{"formula": "ordered In0.6Ga0.4As0.8Sb0.2", "sg": "R3m", "xc": "PET-OMat-S (machine-learned potential)", "shear modulus (Hill average) [GPa]": 21.54, "Young's modulus (Hill average) [GPa]": 56.12, "elastic constant C11 [GPa]": 80.11, "elastic constant C12 [GPa]": 31.57, "elastic constant C13 [GPa]": 27.16, "elastic constant C33 [GPa]": 94.91}
{"formula": "ordered Hf0.5Zr1.5N", "sg": "P-3m1", "xc": "r2SCAN", "density of states within about 0.4 eV of the Fermi level [states/eV per atom]": 0.669}